At the DFT (r2SCAN) level, interstitial Si at the core of the basal 90° Shockley partial dislocation with C core atoms in SiC (P6$_{3}$mc, hexagonal) (4H polytype, Burgers vector 1/3⟨1-100⟩, line along ⟨11-20⟩, glide plane (0001), core structure: glide set, with the double-period reconstruction, one defect per 12.3 Å of line) shows a core-centre distance of the minimum-energy site, charge +1 of 0.6 angstrom and a ΔV/V (Voronoi) of its most favorable site in the clean core (q = +1) of -1.0 %. At the DFT (r2SCAN) level, a Zn atom (with a share of the trapped electrons; neighbours O at 1.95, 1.96 and 2.10 Å; nearest metal In at 2.49 Å; 3.08 Å from the defect) at interstitial H (charge -1; as a hydroxyl; nearest metals Ga at 2.3 Å, Zn at 2.5 Å, Zn at 2.6 Å, In at 3.0 Å and Zn at 3.1 Å) in amorphous InGaZnO$_{4}$ generated with a cooling rate of 3 K/ps (remark: not checked against measurements; a learned potential made the glass; it may ionize in a larger cell; metals trap two of the electrons, and in HSE06 such forms are almost never as stable as charge +1; without the cell's charged background, about 0.2 eV higher per unit of positive charge; with the core hole its sign may differ) shows a Zn 1s binding energy shift without final-state effects, relative to the Zn average in the defect-free film of 0.58 eV and a Zn 1s binding energy shift without final-state effects, relative to the same atom in the absence of the defect of 0.18 eV. According to hybrid DFT (HSE06), the In vacancy in cubic In$_{2}$O$_{3}$ (on In bonded to 6 O at 2.18 Å on average, magnetization 1 μB per cell at charge -2 and 0 μB per cell at charge -3, not the lowest-energy form at charge -2) (remark: one charge is never the lowest (negative U); the carrier changes its orbital on the way; the host also self-traps holes; such barriers missed their lab check, and real ones can be far lower) has an E$_{b}$ (Marcus), hole capture, q = -3 of 0.13 eV. At the DFT-PBEsol level, the Σ9 (771)/(-5-57)[1-10] asymmetric tilt grain boundary in diamond-cubic Si (remark: not checked against measurements; a lower structure may exist; may depend on the cell's size) shows a γ$_{GB}$ of 0.439 J/m2. According to r2SCAN+rVV10, a Si atom (bonded to 3 Ru of the surface) of the adsorbed product of the step SiH2* → SiH* + H* (earlier: SiH4 dissociates at its bond to H, then the fragment gives H to the face) on clean Ru(0001) (coverage = 0.99/nm2) (remark: one H had left the Si atom beforehand, which the equation doesn't show; the product may have lower forms) has a length of the Si-Ru bond to the substrate of 2.33 angstrom and a vertical position with respect to the top non-H surface atom prior to adsorption of 1.7 angstrom. At the optB88-vdW//r2SCAN+rVV10 level, the reaction CCTBA → Co2(CO)5(C6H10)* + CO (CCTBA = dicobalt hexacarbonyl tert-butylacetylene) on a-SiO$_{2}$ with an OH site density of 4.1 sites/nm² (lateral cell area: 1.45 nm²) (remark: r2SCAN+rVV10 missed its lab check on barriers; a lower path may exist; one patch of a glass that a learned potential made; the saddle may be that of another motion; the slab has a lower form) shows an activation barrier from the adsorbed state of 1.71 eV and a transition-state level, with the zero of energy at the separated reactants of 0.35 eV. At the r2SCAN+rVV10 level, SiH3(NSi2H6) adsorbed on a-Si$_{3}$N$_{4}$ with 4.3 NH$_{2}$/nm² and 4.3 NH/nm² (lateral cell area: 1.16 nm²) (remark: one patch of a glass that a learned potential made; the slab has a lower form) shows a d(Si_ads–N_surf), shortest of 2.56 angstrom, a maximum Si-N bond elongation upon adsorption of 3 % and a net molecular charge in the adsorbed state (Bader partitioning) of -0.05 e. At the r2SCAN+rVV10//ωB97M-V level, the gas-phase reaction BH3 → BH + H2 (remark: the same calculation in ωB97M-V missed its lab check on main-group barriers; the saddle lies below the separated products) shows a one-step enthalpy of activation, 298 K of 355.9 kJ mol⁻¹. According to HSE06-D3(BJ)//r2SCAN+rVV10, the reaction Hf* + Cl* + H2(g) → HfH* + HCl(g) at a top Hf atom (originally bonded to 4 O and 3 Cl) on chlorinated m-HfO$_{2}$($\bar{1}$11) with 9.2 Cl/nm² (lateral cell area of 1.31 nm²) (remark: not checked against measurements; includes the strain of a crowded layer; may include a rearrangement of the surface) has a reaction energy of ligand uptake of 0.69 eV. At the rev-vdW-DF2 level, SiCl2CH2CHCH2* ⟶ SiClCH2CHCH2* + Cl* at the Si-terminated (011) facet of RhSi (MnP structure type, lattice constants b < a < c) (remark: not checked against measurements) shows a reaction energy with each species adsorbed separately of -0.41 eV. At the r2SCAN+rVV10 with HSE06 band edges level, Ni in an interstitial position in gallium antimonide (GaSb) (dopant-favourable growth limit, μ_Ni − μ_Ni(elemental) = -0.53 eV) (remark: an unsure finite-size correction; a lower state may be missing; not checked against measurements) shows a ΔE$_{f}$(q = +2) with the Fermi energy at the VBM of 2.61 eV, a ΔE$_{f}$(q = 0) with the Fermi energy at the VBM of 1.97 eV and a defect formation enthalpy with the Fermi energy at midgap of 1.97 eV. According to a mean-field microkinetic model on r2SCAN+rVV10//rev-vdW-DF2 (worse than guessing on published processes), thermal ALD of NiAl on Al/Ni-terminated NiAl(110) from Ni(tmeda)Cl2, then AlCl3, then H2 (doses: 10 Pa for 2 s then 100 Pa for 10 s then 100 Pa for 10 s, with 5 s purges, tmeda: tetramethylethylenediamine) (remark: this model missed its lab check; the model has no sink for the precursor's carbon, so any that stays limits growth; the precursor may be bound too weakly, as this method favours another spin; self-limited growth, off the film's composition) has a net growth per cycle of aluminum at a deposition temperature of 400 °C of 0.00 atoms/nm² and a net growth per cycle of nickel at a deposition temperature of 400 °C of 2.5 atoms/nm². At the r2SCAN+rVV10//rev-vdW-DF2 level, the elementary step NH$_{3}$* → NH$_{2}$* + H* on O-covered Mo(110) with 8.0 preadsorbed O atoms per nm² (simulation cell of 1.12 nm² in the surface plane) (remark: not checked against measurements) shows a reaction energy with each species adsorbed separately of -0.41 eV. According to r2SCAN+rVV10, a freestanding (111)-oriented Hf$_{0.5}$Zr$_{0.5}$O$_{2}$ thin film 5 cation layers thick, cut from the ferroelectric orthorhombic Pca2_1 phase ([001] polar axis, Hf and Zr on alternating atomic planes, H$_{2}$O adsorbed on both surfaces at 2 per 45 Å² each) (remark: not checked against measurements) has a d$_{avg}$(OH–cation) for 2-fold coordination at the negative polar surface of 2.13 angstrom and an average QTAIM charge of OH with 2 cation neighbors at the surface with negative polarization charge of -0.68 e.